C10H13ClO2 (space group P21) was studied in r2SCAN+rVV10 shifted to the HSE06 gap, where its refractive index in the long-wavelength limit equals 1.72, its high-frequency dielectric constant equals 2.96, its RI at 589 nm equals 1.76, its static electronic birefringence equals 0.174, its Δn(589 nm) equals 0.195 and its Abbe number Vd equals 26. Ac2O2S (space group P-3m1) was studied in r2SCAN shifted to the HSE06 gap, where its refractive index in the long-wavelength limit equals 2.10, its high-frequency dielectric constant equals 4.42, its RI at 589 nm equals 2.16, its static electronic birefringence equals 0.014, its Δn(589 nm) equals 0.015 and its Abbe number Vd equals 28. Within r2SCAN+rVV10 shifted to the HSE06 gap, BaAl2SnS6 (space group C2/c) is found to have a refractive index in the long-wavelength limit of 2.42, a high-frequency dielectric constant of 5.85, a RI at 589 nm of 2.68, a static electronic birefringence of 0.052, a Δn(589 nm) of 0.196 and a threshold energy for direct absorption of 1 per micrometer of 1.67 eV. Sr7SiN6 (space group Pbcn) was studied in r2SCAN shifted to the HSE06 gap, where its refractive index in the long-wavelength limit equals 2.36, its high-frequency dielectric constant equals 5.55, its RI at 589 nm equals 2.56, its static electronic birefringence equals 0.008, its Δn(589 nm) equals 0.018 and its threshold energy for direct absorption of 1 per micrometer equals 2.51 eV. Within r2SCAN shifted to the HSE06 gap, ordered Sr0.5Ca0.5TiO3 (space group Cmcm) is found to have a refractive index in the long-wavelength limit of 2.23, a high-frequency dielectric constant of 4.98, a RI at 589 nm of 2.32, a static electronic birefringence of 0.025, a Δn(589 nm) of 0.027 and an Abbe number Vd of 18. C8H18Cl3O5Pr (space group P-1) was studied in r2SCAN+rVV10 shifted to the HSE06 gap, where its refractive index in the long-wavelength limit equals 1.65, its high-frequency dielectric constant equals 2.71, its RI at 589 nm equals 1.66, its static electronic birefringence equals 0.022, its Δn(589 nm) equals 0.024 and its Abbe number Vd equals 55. K2ClF6 (space group C2/m) was studied in r2SCAN shifted to the HSE06 gap, where its refractive index in the long-wavelength limit equals 1.97, its high-frequency dielectric constant equals 3.87, its static electronic birefringence equals 0.636, its Δn(589 nm) equals 5.682, its threshold energy for direct absorption of 1 per micrometer equals 1.93 eV and its calculated absorption onset relative to the band gap equals 0.00 eV. Within r2SCAN+rVV10 shifted to the HSE06 gap, KLi2LaBr6 (space group R3) is found to have a refractive index in the long-wavelength limit of 1.77, a high-frequency dielectric constant of 3.14, a RI at 589 nm of 1.80, a static electronic birefringence of 0.014, a Δn(589 nm) of 0.015 and an Abbe number Vd of 36. Within r2SCAN shifted to the HSE06 gap, CaSnTeO6 (space group P312) is found to have a refractive index in the long-wavelength limit of 1.81, a high-frequency dielectric constant of 3.28, a RI at 589 nm of 1.84, a static electronic birefringence of 0.061, a Δn(589 nm) of 0.064 and an Abbe number Vd of 45. CaBiCoO5 (space group P21/c) was studied in r2SCAN+U shifted to the HSE06 gap, where its refractive index in the long-wavelength limit equals 2.06, its high-frequency dielectric constant equals 4.26, its RI at 589 nm equals 2.20, its static electronic birefringence equals 0.203, its Δn(589 nm) equals 0.268 and its threshold energy for direct absorption of 1 per micrometer equals 2.81 eV. KY(SO4)2 (space group R-3) was studied in r2SCAN shifted to the HSE06 gap, where its refractive index in the long-wavelength limit equals 1.59, its high-frequency dielectric constant equals 2.53, its RI at 589 nm equals 1.60, its static electronic birefringence equals 0.014, its Δn(589 nm) equals 0.014 and its Abbe number Vd equals 76. CoAs2Te2O10 (space group P-1) was studied in r2SCAN+U shifted to the HSE06 gap, where its refractive index in the long-wavelength limit equals 2.21, its high-frequency dielectric constant equals 4.89, its RI at 589 nm equals 2.29, its static electronic birefringence equals 0.216, its Δn(589 nm) equals 0.255 and its Abbe number Vd equals 20. Within r2SCAN shifted to the HSE06 gap, Sr3PdIrO6 (space group C2/c) is found to have a refractive index in the long-wavelength limit of 2.25, a high-frequency dielectric constant of 5.07, a RI at 589 nm of 2.33, a static electronic birefringence of 0.231, a Δn(589 nm) of 0.546 and a threshold energy for direct absorption of 1 per micrometer of 1.64 eV. Zn3Mo2O9 (space group P21/m) was studied in r2SCAN shifted to the HSE06 gap, where its refractive index in the long-wavelength limit equals 1.94, its high-frequency dielectric constant equals 3.75, its RI at 589 nm equals 1.98, its static electronic birefringence equals 0.004, its Δn(589 nm) equals 0.003 and its Abbe number Vd equals 29. La4NS3Cl3 (space group P63mc) was studied in r2SCAN shifted to the HSE06 gap, where its refractive index in the long-wavelength limit equals 2.26, its high-frequency dielectric constant equals 5.10, its RI at 589 nm equals 2.35, its static electronic birefringence equals 0.031, its Δn(589 nm) equals 0.040 and its Abbe number Vd equals 18. NiMn2I6 (space group C2/m) was studied in r2SCAN+U+rVV10 shifted to the HSE06 gap, where its refractive index in the long-wavelength limit equals 2.22, its high-frequency dielectric constant equals 4.93, its RI at 589 nm equals 2.35, its static electronic birefringence equals 0.076, its Δn(589 nm) equals 0.102 and its threshold energy for direct absorption of 1 per micrometer equals 2.57 eV. SrTe2O6 (space group P312) was studied in r2SCAN shifted to the HSE06 gap, where its refractive index in the long-wavelength limit equals 2.06, its high-frequency dielectric constant equals 4.24, its RI at 589 nm equals 2.14, its static electronic birefringence equals 0.166, its Δn(589 nm) equals 0.172 and its Abbe number Vd equals 16. BaBeTh2N4 (space group Cmcm) was studied in r2SCAN shifted to the HSE06 gap with spin–orbit coupling, where its refractive index in the long-wavelength limit equals 2.53, its high-frequency dielectric constant equals 6.40, its RI at 589 nm equals 2.72, its static electronic birefringence equals 0.065, its Δn(589 nm) equals 0.150 and its threshold energy for direct absorption of 1 per micrometer equals 2.36 eV. SrGa2P2 (space group P2/m) was studied in r2SCAN shifted to the HSE06 gap, where its refractive index in the long-wavelength limit equals 3.17, its high-frequency dielectric constant equals 10.1, its RI at 589 nm equals 3.74, its static electronic birefringence equals 0.040, its Δn(589 nm) equals 0.238 and its threshold energy for direct absorption of 1 per micrometer equals 1.81 eV. Na2YHgF8 (space group P-1) was studied in r2SCAN shifted to the HSE06 gap, where its refractive index in the long-wavelength limit equals 1.68, its high-frequency dielectric constant equals 2.83, its RI at 589 nm equals 1.87, its static electronic birefringence equals 0.324, its Δn(589 nm) equals 0.561 and its threshold energy for direct absorption of 1 per micrometer equals 2.23 eV. Within r2SCAN shifted to the HSE06 gap, TiAuIn (space group F-43m) is found to have a refractive index in the long-wavelength limit of 4.85, a high-frequency dielectric constant of 23.5, a RI at 589 nm of 2.92, a threshold energy for direct absorption of 1 per micrometer of 1.17 eV, a calculated absorption onset relative to the band gap of 0.45 eV and a threshold energy for direct absorption of 10 per micrometer of 1.38 eV. NiTi3V2(PO4)6 (space group R3) was studied in r2SCAN+U shifted to the HSE06 gap, where its refractive index in the long-wavelength limit equals 1.90, its high-frequency dielectric constant equals 3.61, its static electronic birefringence equals 0.157, its Δn(589 nm) equals 1.232, its threshold energy for direct absorption of 1 per micrometer equals 1.91 eV and its calculated absorption onset relative to the band gap equals 0.17 eV. Within r2SCAN+rVV10 shifted to the HSE06 gap, Cs4AgAuAs2 (space group C2/m) is found to have a refractive index in the long-wavelength limit of 2.63, a high-frequency dielectric constant of 6.91, a RI at 589 nm of 3.39, a static electronic birefringence of 0.465, a Δn(589 nm) of 1.358 and a threshold energy for direct absorption of 1 per micrometer of 1.74 eV. Y2Se3 (space group C2/c) was studied in r2SCAN+rVV10 shifted to the HSE06 gap, where its refractive index in the long-wavelength limit equals 2.55, its high-frequency dielectric constant equals 6.51, its RI at 589 nm equals 2.81, its static electronic birefringence equals 0.037, its Δn(589 nm) equals 0.057 and its threshold energy for direct absorption of 1 per micrometer equals 2.49 eV.